First-principles data

compound  case  method  remark  vibrational frequency in the harmonic approximation [1/cm]
α-cristobalite SiO2(101) with 4.9 single silanols per nm²  band of the symmetric Si-O stretch of O bonded to two Si (mixed with the motion of the slab's own bonds; one mode per cell) at the reacting site after the step O-H* + SiPh(OMe)3 → O-SiPh(OMe)2* + MeOH, 1.6 nm² cell  DFT (PBEsol)  such values missed their lab check in r2SCAN+rVV10; another conformer than in r2SCAN+rVV10; the product may have lower forms; less sure, as it couples to atoms that were held  732